r2SCAN+D4 predicts that Nb2C [P-3m1] has a bulk modulus of 234 GPa.
HSE06 predicts that AgZn2InS4 [I-42m] has a volume of 22 Å³ per atom.